Computed values

Calculations on the gas-phase reaction CoCp(CO)2 + Si(NH2)4 → Co(NH2)(CO)2 + Si(NH2)3(cyclo[CHCHCHCHCH]) (second reactant: a molecular model of an amino group; surface modeled: silicon nitride) with ωB97X-D3(BJ) (remark: another of the model's groups binds in the highest saddle, which may lie too low) yield a singlet TS entropy relative to isolated reactants (T = 298 K, p = 1 bar) of -195.5 J/(mol K) and a ZPE contribution to ΔH‡ relative to the separated reactants on the singlet surface of 7.6 kJ/mol.